Computed values

With DFT-PBE, we obtain for a neutral Se-on-Te antisite defect in a sheet of ordered GaTe0.5Se0.5 (supercell size: 36 atoms) (remark: doubtful) an electron affinity χ of 4.4 eV.

With DFT-PBEsol, we obtain for triclinic ordered MgSi0.5Ge0.5O3 in No. 1 a V/N of 10 Å3/atom.

Calculations on Al substituting for Pt in ZrPtSe4 in P-3m1 (1 in 4) with PBE+D3(BJ) yield an energy of substitution of -0.7 eV.

Calculations on an ultrathin sheet of MoTaNb2S4Se4 with DFT-PBEsol (remark: doubtful: it includes the strain energy of another functional's geometry) yield an enthalpy of mixing from the two-dimensional end members NbMoS2Se2 and NbTaS2Se2 of the same structure type of 2.845 meV atom⁻¹.